Simulation summary

HSE gives the Hᵢ⁰ defect in tetragonal LaRh₂SiZn [P4/nmm] (30-atom cell, from the pure elements) (remark: doubtful: it includes the strain energy of another functional's geometry) a defect formation energy of 0.06 eV.
GGA-PBEsol gives hexagonal CrRh₅(101̄0) [P6̄2m] (16.0 Å film) a surface energy of 3.12 J/m2.
DFT-LDA gives the V_Sc⁰ defect (site 4 of 5) in monoclinic InN₇Sc₅Y [Cm] (28-atom cell) (remark: doubtful) a net spin moment of the cell of 0.000 μB and a largest spin moment on one atom of 0.000 μB.
GGA-PBEsol predicts that the Hᵢ⁰ defect in tetragonal AlCuV [I4mm] (27-atom cell, from the pure elements) has a defect formation energy of -0.16 eV.
HSE predicts that Ti4WCo3 [P4/mmm] has a volume of 13.6 Å³/atom.
PET-OMAD-S (machine-learned potential) predicts that monoclinic C₂N₃Ti₈ [C2/m] (remark: without LO-TO splitting) has a top optical phonon of 689 cm-1.
HSE gives the (100) surface of RaAgPoF [P4/nmm] (4.7 Å film) a surface energy of 0.32 J/m2.
r²SCAN gives tetragonal CuMo₂Ru(110) [P4mm] (4.5 Å film) (remark: doubtful) a density of states within about 0.2 eV of the Fermi level of 0.788 states/eV per atom.
GGA-PBEsol gives tetragonal CaSr₄Zn(101) [P4/mmm] (11.5 Å film) a work function of 2.59 eV.
r2SCAN+rVV10 gives the Mn_Be defect in zinc blende BeS [F4̄3m] (1 in 27) a net spin moment of the cell of 5 μB and a largest spin moment on one atom of 4.164 μB.
HSE predicts that the V_Cd⁰ defect (site 1 of 3) in rhombohedral Cd₅HgTe₆ [R3] (24-atom cell, from the pure elements) (remark: doubtful: it includes the strain energy of another functional's geometry) has a defect formation energy of 3.43 eV.
r²SCAN predicts that the Ga_Be defect in cubic Be₃Te₄Zn [P4̄3m] (1 in 12) has a lattice constant a of 5.826 Å, a mean distance from the doped site to its 4 nearest neighbours of 2.759 Å and a change in volume per atom of 2.661 %.
HISS+SOC gives HfTiC2 [Pmmn] a calculated band gap of 0.00 eV.
r²SCAN predicts that Co5Cu2Al7 [P4/mmm] has a lattice constant a of 2.822 Å and a lattice constant c of 20.58 Å.
r²SCAN gives the (101) surface of Hf2MoSi2 [P4/mbm] (11.4 Å film) a work function of 3.79 eV.
r²SCAN gives the (11-20) surface of MgPb3S4 [R-3m] (4.0 Å film) an electron affinity of 2.60 eV.
DFT-LDA gives hexagonal Ag₂Al₃Sc [P6/mmm] a calculated band gap of 0.00 eV.
r²SCAN gives K2B2Se7 [P-1] a lattice constant a of 7.126 Å, a lattice constant b of 8.625 Å and a lattice constant c of 11.25 Å.
M06-SX predicts that ilmenite CdSnO3 [R-3] has a calculated widest gap near the Fermi level of 3.240 eV and a calculated gap between filled and empty levels of 3.240 eV. In the lab, it shows a band gap of 3.07 eV (ilmenite).
GGA-PBEsol gives triclinic Au₃GeSb(010) [P1̄] (18.7 Å film) a mean distance to the nearest neighbour of 2.615 Å, a distance between the film's outermost nuclei of 17.20 Å and a shortest distance between two atoms of 2.466 Å.
TM gives Cd substituting for Nb in C15 NbCr2 [Fd-3m] (1 in 8) a density of states within about 0.4 eV of the Fermi level of 0.879 states/eV per atom.
HSE gives trigonal MgScSe₂ [P3̄m1] a density of states within about 0.4 eV of the Fermi level of 0.280 states/eV per atom.
r²SCAN predicts that Lu substituting for Sc (8-fold site) in Sc3PtNi2 [P4/mmm] (1 in 12) has a lattice constant a of 3.215 Å, a lattice constant c of 9.570 Å, a mean distance from the doped site to its 8 nearest neighbours of 2.818 Å and a change in volume per atom of 0.983 %.
PET-OMat-S (machine-learned potential) predicts that trigonal CaNi₃Sr [P3m1] has an energy of formation of -0.10 eV/atom.
GGA-PBEsol predicts that the (010) surface of Pt3In2Sb [Cmcm] (3.5 Å film) has a surface energy of 0.88 J/m2.
PET-OMat-S (machine-learned potential) gives the Hg_In defect in chalcopyrite AgInS₂ (1 in 10) a substitution energy of 1.62 eV.
HSE predicts that monoclinic Al₃Ca₂GaMg₁₀ [C2] has an energy of formation of -0.09 eV/atom.
BEEF-vdW gives hexagonal Co₄NiPd [P6̄m2] a net moment of 1.29 μB/atom.
vdW-DF-cx gives Ga substituting for Fe in FeIrO4 [I41md] (1 in 4) (remark: doubtful: it includes the strain energy of another functional's geometry) a substitution energy of -0.65 eV.
Stillinger-Weber (force field) gives CdHgZnS3 [P21] a lowest optical phonon at the zone centre (negative if imaginary) of 70.61 cm⁻¹.
rev-vdW-DF2 gives Zr3Ir2RhGa3 [P-62m] (remark: doubtful: it includes the strain energy of another functional's geometry) an energy of formation of -0.86 eV/atom.
r2SCAN+rVV10 predicts that the V_W⁰ defect in orthorhombic Se₃TaTeW [Imm2] (24-atom cell, from the pure elements) has a defect formation energy of 3.11 eV.